DFT results

Formula  Space group  Method  Result
cesium cerium tantalum oxide CsCeTa₂O₇  P4/mmm  HSE06  sizes of the largest moments within atomic spheres (Ce) 0.96 μB
KPtUS3  Cmcm  r²SCAN  nearest neighbours (Pt–S) 2.39 Å; nearest neighbours (U–S) 2.71 Å; nearest neighbours (K–S) 3.24 Å
rubidium palladium fluoride RbPdF₅  Imma  HSE06  calculated least direct gap 2.08 eV; calculated band gap with spin-orbit coupling 2.09 eV
sodium thallium antimonide Na₆TlSb₄  C2/c  r²SCAN+rVV10  interband ε2 (3 eV) 9.8; interband ε2 (5 eV) 6.3